Within LDA, an isolated sheet of Bi$_{3}$Sb$_{3}$SeS$_{2}$Te$_{6}$ (under an in-plane biaxial strain of -0.8%) (remark: doubtful) is found to have a VBM depth below vacuum of 5.07 eV.